[r2SCAN on HSE06 geometries] magnesia (MgO), complex formed by a Ti substitutional on Mg and an Al substitutional on Mg (Ti_Mg–Al_Mg), charge +1, spin 1, about C2v symmetry, nucleus: O with 1 Al at 1.96 Å and 5 Mg at 2.10 to 2.25 Å, 4.59 Å from the atom with the most spin, mean of 2 alike: ¹⁷O CQ = -1.60 MHz, Voronoi spin population of the atom = 0.001 electrons
[r2SCAN on HSE06 geometries] monoclinic hafnium dioxide (P21/c, monoclinic), complex formed by a Nb substitutional on Hf and a N substitutional on O (Nb_Hf–N_O), charge -1, spin 1/2, on the O site with 4 Hf at a mean 2.20 Å, about C1 symmetry, nucleus: O with 3 Hf at 2.13 to 2.25 Å and 1 Nb at 2.17 Å, 2.17 Å from the atom with the most spin (remark: the sign means little, as η is near 1): ¹⁷O CQ = -1.19 MHz